| Compound | Symmetry | Case | Method | Result |
|---|---|---|---|---|
| Rb4PbO4 | P-1 | - | r²SCAN | energy offset between the first and second valence bands 0.00 eV |
| ZrWMo14 | Cmmm | - | r²SCAN | formation energy per atom -0.01 eV atom⁻¹ |
| Zn2Er | No. 74 | - | r²SCAN | real part ε1 of the complex permittivity for 633 nm light -7.4; imaginary permittivity ε″ at 633 nm 13 |
| Cr4Y3LaO12 | No. 6 | - | r2SCAN+U | energy offset ΔE to the next same-spin valence band 0.02 eV |
| C20H26N4O6 | No. 2 | - | r2SCAN+rVV10 | energy offset between the first and second valence bands 0.01 eV |
| Hf2ON2 | No. 1 | - | r²SCAN | Pugh's ratio B/G 2.08; compressional wave velocity 5.95 km/s; transverse sound velocity 3.22 km/s; average sound speed v_avg 3.60 km/s; Debye temperature TD 459 K; minimum lattice thermal conductivity 1.3 W m-1 K-1 |
| InAg3Mg5 | No. 193 | - | r²SCAN | optical reflectivity R at 450 nm 81 %; optical reflectivity R at 550 nm 81 %; optical reflectivity R at 633 nm 83 %; optical reflectivity R at 650 nm 83 % |
| PtNi4Co5 | No. 1 | - | r²SCAN | volume 11.2 Å³ per atom |
| Al5IrNiLa | No. 44 | - | r²SCAN | DOS at the Fermi level (SOC included) 0.32 per eV per atom; cohesive energy including spin-orbit coupling 4.84 eV atom⁻¹ |
| Ba7BiSe5 | Cmcm | - | r2SCAN+rVV10 | 11 component of the elastic stiffness tensor in Voigt notation 61.8 GPa; 12 component of the elastic stiffness tensor in Voigt notation 26.4 GPa; 13 component of the elastic stiffness tensor in Voigt notation 19.2 GPa; 22 component of the elastic stiffness tensor in Voigt notation 49.4 GPa; 23 component of the elastic stiffness tensor in Voigt notation 23.2 GPa; 33 component of the elastic stiffness tensor in Voigt notation 54.8 GPa |
| C14H17ClN2O3 | No. 2 | - | r2SCAN+rVV10 | average volume of carbon atoms by Bader partitioning 8.9 Å^3; average volume of hydrogen atoms by Bader partitioning 6.3 Å^3; average volume of oxygen atoms by Bader partitioning 16.3 Å^3; average volume of nitrogen atoms by Bader partitioning 11.3 Å^3; average volume of chlorine atoms by Bader partitioning 29.0 Å^3 |
| Ru2Si | No. 62 | - | r²SCAN | absorption cross section per particle volume (C_abs/V) for a small sphere immersed in water, 400 to 700 nm 10 μm²/μm³; absorption cross section per particle volume (C_abs/V) for a small sphere immersed in water, 700 to 1350 nm 3.4 μm²/μm³ |
| Cr8Mn3CuSe16 | No. 160 | - | r²SCAN | G 27.1 GPa; Young's modulus of elasticity 72.7 GPa; ν 0.34; density ρ 5.34 g/cm³; bulk modulus of elasticity 75.7 GPa; universal anisotropy factor AU 0.11 |
| Sb2SeSI2 | Pm | - | r2SCAN+rVV10 | energy offset between the first and second valence bands 0.36 eV |
| Ti6Ir2N | C2/m | - | r²SCAN | average volume of titanium atoms by Bader partitioning 11.0 Å^3; average volume of iridium atoms by Bader partitioning 28.6 Å^3; average volume of nitrogen atoms by Bader partitioning 10.8 Å^3 |
| LaBa7 | No. 225 | - | r²SCAN | Vzz at the La nucleus 0.00 ×10²¹ V/m² |
| NaUI4Br2 | C2 | - | HSE06 | calculated Eg 1.96 eV |
| Au4Rb5 | No. 14 | - | r²SCAN | DOS at the Fermi level (SOC included) 0.51 per eV per atom |
| SnY2Se4 | No. 227 | - | r2SCAN+rVV10 | energy offset between the first and second valence bands 0.00 eV |
| beta-Y2NCl3 | - | - | r²SCAN | Vzz at the N nucleus 1.70 ×10²¹ V/m²; EFG asymmetry parameter η at the N site 0.38; magnitude of CQ(N) 0.841 MHz; frequency of the uppermost N NQR line 0.711 MHz |
| TbSmO2Te | No. 107 | - | r²SCAN | formation energy per atom -3.25 eV atom⁻¹ |
| Mo3CrB4 | Imm2 | - | r²SCAN | net magnetic moment μ 0.00 μB/atom |
| Co5La12Sb | No. 71 | - | r²SCAN | net magnetic moment μ 0.00 μB/atom |
| vacancy-ordered double perovskite PtRb2Br6 | - | - | r2SCAN+rVV10 | Rb 4p orbital occupancy per atom 6.0; DOS-weighted average of E − E_VBM over occupied Rb 4p states -9.20 eV; Pt 5d orbital occupancy per atom 8.3; DOS-weighted average of E − E_VBM over occupied Pt 5d states -3.34 eV; Br 4p orbital occupancy per atom 5.4; DOS-weighted average of E − E_VBM over occupied Br 4p states -1.58 eV |
| AlMgLa3Te7 | No. 173 | - | r2SCAN+rVV10 | Pugh's ratio B/G 2.16; compressional wave velocity 3.31 km/s; transverse sound velocity 1.77 km/s; average sound speed v_avg 1.98 km/s; Debye temperature TD 186 K; minimum lattice thermal conductivity 0.38 W m-1 K-1 |
| ordered Zr0.5Ti0.5Te2 | No. 10 | - | HSE06 | calculated band gap in the presence of spin-orbit coupling 0.00 eV |
| Pt8Rh | No. 139 | - | r²SCAN | Fermi-level DOS projected onto Rh 4d orbitals (per eV per Rh atom) 1.78; Fermi-level DOS projected onto Pt 5d orbitals (per eV per Pt atom) 1.06 |
| MnGdCsS3 | No. 63 | - | r2SCAN+rVV10 | electron band mass 2.80 mₑ |
| Ba2PtSi | R3m | - | r2SCAN+rVV10 | Vzz at the Si nucleus -0.74 ×10²¹ V/m²; EFG asymmetry parameter η at the Si site 0.00 |
| SnIn2Ag | No. 164 | tin-119 Mössbauer spectra | r²SCAN | isomeric shift of Sn referred to CaSnO3 or SnO2 2.28 mm/s; Mössbauer quadrupole splitting of tin -0.25 mm/s; Vzz at the Sn nucleus 3.05 ×10²¹ V/m²; EFG asymmetry parameter η at the Sn site 0.00 |
| Zn4Ni2La3 | No. 12 | - | r²SCAN | ħω_p 3.96 eV; Fermi-surface rms average of vF 4.33 ×10⁵ m/s; ρλ 14.8 ×10⁻¹⁶ Ω m²; lowest plasma frequency ωp 3.45 eV; maximum plasma frequency 4.42 eV; resistivity–mean free path product along the best axis 12.4 ×10⁻¹⁶ Ω m² |
| SrCuScTe3 | P21/m | - | r2SCAN+rVV10 | formation energy per atom -1.30 eV atom⁻¹ |